We ran r2SCAN+U on Fe$_2$LaO$_{12}$Sr$_3$Ta$_2$ in P1, triclinic and found that its average electron effective mass is 3.70 m0. When InLa$_5$S$_8$ in I$\bar{4}$, tetragonal is calculated with r²SCAN, the average electron effective mass is 1.00 m0. When BiHfZrO6 in Cmm2 is calculated with r²SCAN, the average electron effective mass is 1.10 m0. When Cl$_7$CsSc$_2$ in P2$_1$/m, monoclinic is calculated with r2SCAN+rVV10, the average electron effective mass is 4.00 m0. When Y2VO5 in C2/c is calculated with r2SCAN+U, the average electron effective mass is 22.00 m0. We ran r2SCAN+rVV10 on Tl2UBr6 in P-1 and found that its average electron effective mass is 9.60 m0. When C16H10N4 in C2 is calculated with r2SCAN+rVV10, the average electron effective mass is 6.20 m0. When Ti2Ni2GaSb in I-42d is calculated with r²SCAN, the average electron effective mass is 0.97 m0. We ran r²SCAN on GaNi$_2$S$_2$Se in P1, triclinic and found that its average electron effective mass is 2.90 m0. We ran r2SCAN+rVV10 on CuRbSe$_3$Th in Cmcm, orthorhombic and found that its average electron effective mass is 0.96 m0. When AgH$_3$NaRb in P2$_1$/m, monoclinic is calculated with r²SCAN, the average electron effective mass is 0.63 m0. We ran r²SCAN on F$_6$K$_5$Rb in C2/m, monoclinic and found that its average electron effective mass is 0.54 m0. When BiSe$_6$Y$_3$ in P2$_1$/m, monoclinic is calculated with r2SCAN+rVV10, the average electron effective mass is 1.10 m0. When LiO$_4$TlZn$_2$ in I$\bar{4}$2m, tetragonal is calculated with r²SCAN, the average electron effective mass is 0.22 m0. We ran r²SCAN on F$_7$MgNa$_2$Sc in Imma, orthorhombic and found that its average electron effective mass is 2.30 m0. When Cu$_3$Fr$_3$Sb$_2$ in R$\bar{3}$m, rhombohedral is calculated with r2SCAN+rVV10, the average electron effective mass is 0.36 m0. When Ag$_2$CdS$_4$Si in Pmn2$_1$, orthorhombic is calculated with r²SCAN, the average electron effective mass is 0.23 m0. When Bi$_2$LiO$_6$Pd in R3, rhombohedral is calculated with r²SCAN, the average electron effective mass is 7.70 m0. When Al$_2$S$_4$Zn in P$\bar{4}$2m, tetragonal is calculated with r²SCAN, the average electron effective mass is 0.50 m0. When C$_{16}$H$_{15}$FN$_4$O in P$\bar{1}$, triclinic is calculated with r2SCAN+rVV10, the average electron effective mass is 5.20 m0. We ran r²SCAN on Ag$_2$GdO$_4$Tm in P$\bar{3}$m1, trigonal and found that its average electron effective mass is 0.62 m0. We ran r²SCAN on Cu5O2(PO4)2 in P-1 and found that its average electron effective mass is 12.00 m0. We ran r²SCAN on H$_6$Mg$_2$Ra in P4/mmm, tetragonal and found that its average electron effective mass is 0.40 m0. We ran r²SCAN on Ag$_4$S$_4$Ti in I$\bar{4}$2m, tetragonal and found that its average electron effective mass is 1.40 m0.